H2S adsorbed on bare GaN(10-10), coverage 1.01 per nm², reacted: split into SH (on Ga) and H (on N), 1 S-H bond opened by rev-vdW-DF2//r2SCAN+rVV10 (remark: not checked against measurements) -> reactive adsorption energy from the gas (negative if exothermic) -2.54 eV
gas-phase reaction Hf(CH3O)3Cp + cyclo[OSiH2OSiH2] → Hf(OSiH2OSiH2OCH3)(CH3O)2Cp, second reactant: a molecular model of a siloxane ring of two Si; surface modeled: silica by ωB97M-V//ωB97X-D3(BJ) (remark: not checked against measurements) -> transition-state enthalpy at 298 K (relative to the separated reactants, singlet path, step 2 of 2) -112.6 kJ/mol
amorphous In-Ga oxide (In:Ga = 3:1), 54 In atoms, defect-free, quenched sample 4 by DFT (r2SCAN) (remark: not checked against measurements; a learned potential made the glass) -> mean initial-state In 1s binding-energy shift (of the 20 bonded to 5 O, relative to the mean of all) 0.12 eV, mean initial-state In 1s binding-energy shift (of the 33 bonded to 6 O, relative to the mean of all) -0.08 eV
(31-40)-plane 180° domain wall of wz-CdS, an IDB* with a kink every 3½ cells, whose step moves those kinks by r2SCAN+rVV10 (remark: not checked against measurements; small changes of the gap are unreliable) -> computed band gap (of a single domain, on the supercell's k-mesh) 1.61 eV, computed band gap (with the walls, on the supercell's k-mesh) 1.63 eV, valence band edge relative to a single domain's 0.01 eV, conduction band edge relative to a single domain's 0.03 eV
w-AlN, vacancy-hydrogen pair (V_Al–H_i), charge +1, spin 3/2, about Cs symmetry, nucleus: Al with 4 N at 1.87 to 1.89 Å, 1.89 Å from the atom with the most spin by r2SCAN on HSE06 geometries (remark: a state with opposed spins is lower; the ground state is unsure; the isotropic part lacks core polarization) -> isotropic ²⁷Al hyperfine coupling a -9.73 MHz, axial ²⁷Al hyperfine coupling b (A∥ = a + 2b) 0.29 MHz
lone cobalt atom on a free-standing one-layer 1T-PtSe2 membrane with one missing Se atom in the top face, where it lands from below by r2SCAN+rVV10 -> Bader charge of Co 0.74 e, Hirshfeld moment of Co 2.13 μB, net spin moment 3 μB, shortest Co-Se distance 2.29 Å, shortest Co-Pt distance 2.48 Å
gaseous Si(CH2SiMe3)(OMe)3⁺, doublet, in loosely held pieces, cation of: trimethoxy(trimethylsilylmethyl)silane by ωB97X-D3(BJ) -> zero-point energy 7.242 eV
amorphous GaZnO_x (Ga/Zn = 2/1), O atom (bonded to 1 Ga and 3 Zn; 3.97 Å from the defect) at interstitial H (charge -1; as a hydroxyl; nearest metals Zn at 2.4 Å, Zn at 2.5 Å, Zn at 2.6 Å, Zn at 2.8 Å and Ga at 2.8 Å) by HSE06 on r2SCAN geometries (remark: such values missed their lab check; a learned potential made the glass; metals trap two of the electrons, and in HSE06 such forms are almost never as stable as charge +1; includes a lasting rearrangement of the glass) -> quadrupole coupling C_Q of ¹⁷O 1.81 MHz
elementary step cyclo[CH2CH2CH2CH2CH2CH2]* → cyclo[CH2CH2CH2CH2CH2CH]* + H* on the Mo(321) surface by optB88-vdW//rev-vdW-DF2 (remark: the same calculation in rev-vdW-DF2 missed its lab check) -> activation barrier from the adsorbed reactant 0.70 eV, energy of the transition state relative to the gas-phase reactant -0.06 eV
HfZrO4 (space group Pc), Al on Zr's site next to interstitial H, polar orthorhombic phase, Hf and Zr in alternate (001) planes, charge 0, atom: O with 1 H at 0.98 Å, 1 Al at 1.96 Å, 1 Hf at 2.38 Å and 1 Zr at 2.45 Å, 1.0 Å from the defect by HSE06 ΔSCF on r2SCAN geometries (remark: such values missed their lab check) -> core-level O 1s binding-energy shift (relative to the same site in the perfect crystal) 1.81 eV, core-level O 1s binding-energy shift (relative to the mean over O's sites in the perfect crystal) 1.58 eV
bare TiC(100) surface, HfCl4 adsorbed on a full inhibitor layer of butanethiol (bound by BuSH → C4H9S* + H*; 2.5 per nm²), 1.21 nm² cell, gas at 10 Pa by transition-state theory on r2SCAN+rVV10 (remark: not checked against measurements; with estimated vibrations) -> log10 of the equilibrium fractional coverage by the intact molecule, ignoring reactions (250 °C) 0.0
a-InGaZnO (In:Ga:Zn = 1:1:2) with one O atom replaced by F, at an O site originally bonded to Zn at 1.93 Å, Zn at 2.01 Å, In at 2.08 Å, Zn at 2.11 Å, Fermi level at the conduction band minimum, against ½F2 and ½O2 by hybrid DFT (HSE06) (remark: a learned potential made the glass; not checked against measurements; one site in one model) -> formation energy (charge +1) -0.90 eV, formation energy (charge -1) -0.32 eV
isolated neutral Be–Hg diatomic system, lowest electronic state found, the interaction energy over the bare nuclei's repulsion by scalar-relativistic r2SCAN (remark: not checked against measurements) -> screening function (1 Å apart) 0.0103, screening function (1.1 Å apart) 0.00741, screening function (1.2 Å apart) 0.00539, screening function (1.3 Å apart) 0.00393, screening function (1.4 Å apart) 0.00287, screening function (1.5 Å apart) 0.00209
amorphous HfO2 with 6.7 OH groups/nm², surface O atom (bonded to 2 Hf, and to Al of the adsorbate; 1.6 Å below the adsorbate-free surface's top heavy atom) beside intact adsorbed AlCl3, coverage 0.84 per nm² by r2SCAN+rVV10 (remark: one small patch, and a learned potential made the glass; a bond of the surface opens) -> shortest bond length O-Hf 2.11 Å, longest bond length O-Hf 2.20 Å, bond length O-Al (to the adsorbate) 1.75 Å
rearranged form of amorphous SiO2 with F, one impact of a neutral 5 eV H atom, incident along the normal, on a line that passes 0.56 Å from F 1.4 Å below the top and 0.92 Å from Si 2.3 Å below the top, slab at 0 K, at the moment of the greatest force on the projectile by RPBE on r2SCAN geometries (remark: not checked against measurements; one trajectory, not a mean; a learned potential made the glass) -> potential energy (relative to the slab at rest and the projectile far away) 3.78 eV
β-Si3N4 (0001) with surface densities of 6.0 nm⁻² for NH2 and 6.0 nm⁻² for NH, C atom (bonded to H, O and 2 C; one of 4 alike) of intact adsorbed Ti(OiPr)4, coverage 0.67 per nm² by PBEsol ΔSCF on r2SCAN+rVV10 geometries (remark: its lab check passed, but had no case like this) -> core-level C 1s binding energy (from the vacuum level of the adsorbate-free surface, calibrated to one measured line) 290.44 eV